Calculated properties

K$_{4}$RbCs$_{3}$Br$_{8}$ [R$\bar{3}$m] | r2SCAN+rVV10 | mean Bader basin volume (Cs): 39.8 Å³ | mean Bader basin volume (Rb): 30.6 Å³ | mean Bader basin volume (K): 22.6 Å³ | mean Bader basin volume (Br): 48.4 Å³
Pt$_{5}$Rh$_{4}$Co [Pmmm] | r2SCAN | mean Bader basin volume (Co): 10.1 Å³ | mean Bader basin volume (Rh): 13.5 Å³ | mean Bader basin volume (Pt): 15.9 Å³
Li5PuSe4 [Immm] | r2SCAN | mean Bader basin volume (Li): 4.0 Å³ | mean Bader basin volume (Pu): 21.1 Å³ | mean Bader basin volume (Se): 44.1 Å³
Pt$_{2}$Mg$_{3}$Y$_{4}$ [P2/m] | r2SCAN | mean Bader basin volume (Y): 20.3 Å³ | mean Bader basin volume (Mg): 25.0 Å³ | mean Bader basin volume (Pt): 35.9 Å³
Ti5NbC3 [C2/m] | r2SCAN | mean Bader basin volume (Ti): 11.5 Å³ | mean Bader basin volume (Nb): 19.0 Å³ | mean Bader basin volume (C): 14.5 Å³
AgCoLa$_{3}$ [C2/m] | r2SCAN | mean Bader basin volume (La): 27.8 Å³ | mean Bader basin volume (Co): 23.8 Å³ | mean Bader basin volume (Ag): 33.3 Å³
Ni$_{6}$Ca$_{3}$P$_{5}$ [Pmmn] | r2SCAN | mean Bader basin volume (Ca): 12.1 Å³ | mean Bader basin volume (Ni): 12.5 Å³ | mean Bader basin volume (P): 18.7 Å³
Ir$_{5}$Rh$_{6}$Ni [Cmmm] | r2SCAN | mean Bader basin volume (Ni): 10.4 Å³ | mean Bader basin volume (Rh): 13.2 Å³ | mean Bader basin volume (Ir): 15.0 Å³
Fr2RbAsF6 [Fm-3m] | r2SCAN | mean Bader basin volume (Fr): 40.3 Å³ | mean Bader basin volume (Rb): 23.8 Å³ | mean Bader basin volume (As): 10.8 Å³ | mean Bader basin volume (F): 16.5 Å³
GaGeBr$_{5}$ [Cc] | r2SCAN+rVV10 | mean Bader basin volume (Ga): 13.0 Å³ | mean Bader basin volume (Ge): 21.1 Å³ | mean Bader basin volume (Br): 38.3 Å³
Ti$_{5}$Ge$_{2}$Sb$_{2}$ [Cmce] | r2SCAN | mean Bader basin volume (Ti): 11.6 Å³ | mean Bader basin volume (Ge): 22.0 Å³ | mean Bader basin volume (Sb): 30.1 Å³
Ir$_{3}$V$_{2}$MgSb$_{3}$ [Cc] | r2SCAN | mean Bader basin volume (Mg): 5.7 Å³ | mean Bader basin volume (V): 11.0 Å³ | mean Bader basin volume (Ir): 24.8 Å³ | mean Bader basin volume (Sb): 22.7 Å³
GaBa$_{2}$SiP [P2$_{1}$/m] | r2SCAN+rVV10 | mean Bader basin volume (Ba): 30.3 Å³ | mean Bader basin volume (Ga): 22.9 Å³ | mean Bader basin volume (Si): 40.9 Å³ | mean Bader basin volume (P): 33.9 Å³
TlBiS$_{2}$O$_{8}$ [R$\bar{3}$] | r2SCAN | mean Bader basin volume (Tl): 29.7 Å³ | mean Bader basin volume (Bi): 17.7 Å³ | mean Bader basin volume (S): 3.6 Å³ | mean Bader basin volume (O): 16.3 Å³
PbSeHI [P6$_{3}$mc] | r2SCAN+rVV10 | mean Bader basin volume (Pb): 27.3 Å³ | mean Bader basin volume (H): 7.5 Å³ | mean Bader basin volume (Se): 36.0 Å³ | mean Bader basin volume (I): 50.6 Å³
C$_{16}$H$_{21}$N$_{3}$ [Cc] | r2SCAN+rVV10 | mean Bader basin volume (C): 9.6 Å³ | mean Bader basin volume (H): 6.7 Å³ | mean Bader basin volume (N): 14.1 Å³